Simulation summary

r2SCAN+rVV10 predicts that a substrate-free ZrO₂ film 3 cation layers thick, cut parallel to the (1̄11) plane of the monoclinic P21/c crystal (with 4 × (O replaced by 2 F) on each face per 44 Å² cell) (remark: not checked against measurements) has a vertical distance from cation layer 1 to cation layer 2, counted from the surface and averaged over the upper and lower faces of 3.329 Å.

r2SCAN+rVV10 predicts that layered hexagonal (held flat) GaN with Sr on 8.33% of the cation sites and Zr on 8.33% of the cation sites (stress-free, one quasi-random Ga40Sr4Zr4N48 cell) has an ECN(N) of 3.4 and an average bond length of N of 1.980 Å.

HISS predicts that an O vacancy near the interface of amorphous SiO2 on amorphous InGaZnO4 (model 2) (2.9 Å into the amorphous SiO2 from interface 1, at a site bonded to 2 Si, Fermi level at the VBM of amorphous InGaZnO4, against O2 molecules) (remark: one site in one model; the defect moves or rebonds away from this site; not converged with the cell's size; not checked against measurements) has a defect formation energy in charge state +1 of 1.00 eV.

DFT-r2SCAN predicts that the hydrogen–silicon complex (Hᵢ–Si_Hf) in hafnon (hafnium silicate) (charge +1, C1 symmetry) has a H-O bond distance at the defect site of 0.996 Å, a H···O distance from the defect H atom to the nearest acceptor it points toward of 1.747 Å and a net spin magnetic moment of 0 Bohr magnetons.

RPBE on r2SCAN geometries gives a PKA on the O sublattice of MgO (magnesium oxide) [Fm3̄m] (bonded to 6 Mg, 184-atom cell at 0 K, kicked along [-0.73 -0.14 -1], 37° from pointing at a bonded neighbour, on a line that passes 0.6 Å from the O atom 2.9 Å ahead, one trajectory after a recoil of 27.1 eV) (remark: not checked against measurements) an E_stored (relaxed defect configuration) of 9.83 eV.

transition-state theory on HSE06-D3(BJ)//r2SCAN+rVV10 predicts that the reaction O-H* + MoOCl4 → O-MoCl4(OH)* on OH-terminated 4H-SiC(0001) (one OH per surface Si atom) (0.98 nm² cell, gas at 10 Pa) (remark: r2SCAN+rVV10 missed its lab check on sticking probabilities; a lower path may exist; an electron probably moves on adsorption; its electronic state is in doubt; on the hexagonally stacked one of this polytype's two terraces; with estimated vibrations) has a lg(k/s⁻¹) for the reaction starting from the adsorbed state, 250 °C of -0.9.

r2SCAN+rVV10 in VASP predicts that PH₃/Rh(111), clean surface (coverage 1.01 per nm², intact) (remark: this method missed its lab check; at best metastable, as a reacted form is lower in r2SCAN+rVV10) has an adsorption energy, negative when adsorption is favourable of -1.96 eV.

r2SCAN-D4/SMD//B3LYP-D4 with 12 explicit outer waters predicts that the reaction of [Ga(H₂O)₆]³⁺ with H₃SiO₄⁻ in water to give [Ga(H₃SiO₄)(H₂O)₅]²⁺ and H₂O (ligand, in any protonation state: silicate) (remark: the same calculation in ωB97M-V/SMD missed its lab check; the method's mean absolute error on like measurements is 1.9 log units) has a log K for binding at 25 °C of 5.6.

r2SCAN+rVV10 predicts that antipolar orthorhombic (Pbca) HfO2 with Al on 6.25% of the cation sites, Ce on 3.12% of the cation sites and compensating vacancies on 1.56% of the O sites (stress-free, one quasi-random Hf29Al2CeO63 cell) has an ECN(O) of 3.4 and an average bond length of O of 2.116 Å.

DFT-PBEsol predicts that CaNiGa₂ [Cmcm] (r2SCAN structure, axes a < c < b) has a ballistic conductance per unit area across the (111) plane of 0.623 ×10¹⁵ S/m².

r2SCAN ΔSCF on r2SCAN+rVV10 geometries predicts that a C atom (bonded to 3 F and C; one of 2 alike) of intact adsorbed hexafluoroacetylacetone (enol) on TiN(111) slab capped by a complete O plane in place of the next N plane, with one O–H bond per three capping O atoms (coverage 1.08 per nm²) (remark: not checked against measurements; an idealized termination; a bond of the surface opens) has a core-level C 1s binding-energy shift (relative to C bonded to 3 F and C in gaseous Hhfac, 1.32, 1.34, 1.35 and 1.54 Å from its heavy neighbours, after adding the adsorbate-free surface's work function) of -3.33 eV, an initial-state part of the C 1s shift (relative to C bonded to 3 F and C in gaseous Hhfac, 1.32, 1.34, 1.35 and 1.54 Å from its heavy neighbours, after adding the adsorbate-free surface's work function) of -1.71 eV and a final-state (screening) part of the C 1s shift (relative to C bonded to 3 F and C in gaseous Hhfac, 1.32, 1.34, 1.35 and 1.54 Å from its heavy neighbours, after adding the adsorbate-free surface's work function) of -1.62 eV.

DFT-HSE06 predicts that an N dangling bond (backed by two Si) near the interface of Si3N4 on Si(111) (3.1 Å into the amorphous Si3N4 from interface 2) (remark: one site in one model; one charge is only metastable; the glass itself may hold the carrier; this method missed its lab check; includes rebonding) has a charge transition level above the Si VBM for 0 → -1, at the fixed geometry of the initial charge state of 0.55 eV, an E_rel (q: 0 → -1, after the vertical transition) of 1.29 eV and a configuration coordinate displacement ΔQ for the 0/-1 transition of 6.9 amu^½ Å.

CCSD(T)//ωB97X-D3(BJ) predicts that electron-impact ion-pair formation from gas-phase CHClBr giving CHBr⁺ and Cl⁻ (remark: not checked against measurements) has a 0 K thermochemical limit for the reaction of 9.00 eV.

transition-state theory on r2SCAN+rVV10 (no better than guessing on published processes) predicts that the initial uptake of tetrakis(dimethylamido)hafnium after the inhibitor trimethoxy(propyl)silane (100 Pa; a full layer wherever it stays) on bare Ru(0001) as against amorphous HfO₂ with 6.7 × 10¹⁴ OH/cm² (precursor at 10 Pa) (remark: this method missed its lab check on sticking probabilities; first steps on ideal surfaces, not a film's selectivity; one patch of a glass that a learned potential made; the limits are for a further step that takes 1 s or no time; this approach missed its lab check on selectivity; uptake on Ru(0001) may be too high) has a minimum log10 ratio of the uptake rate on Ru(0001) to that on HfO₂ at 150 °C of -1.2 and a log10(uptake rate on Ru(0001) / uptake rate on HfO₂) at 150 °C, upper limit of 10.6.

RPBE//PBE0-D3(BJ) gives the gas-phase reaction Al(C2H5)3 → AlH(C2H5)2 + C2H4 (remark: the same calculation in ωB97M-V missed its lab check on main-group barriers) an activation enthalpy at 298 K (one step) of 113.1 kJ mol⁻¹.

transition-state theory on r2SCAN+rVV10 gives the reaction PH3(g) → PH2* + H* (dissociative adsorption) at the two atoms of one dimer (bare Ge and bare Ge) on clean Si(001)-(2×1) (2.36 nm² cell) (remark: this method missed its lab check on barriers) a log10 of the reaction rate per free site in s⁻¹ from the gas at 1 Torr and 400 °C of 3.8, a log10 of the reaction rate per free site in s⁻¹ from the gas at 1 Torr and 600 °C of 3.5, a log10 of the reaction rate per free site in s⁻¹ from the gas at 1 Torr and 800 °C of 3.4 and a log10 of the reaction rate per free site in s⁻¹ from the gas at 1 Torr and 1000 °C of 3.3.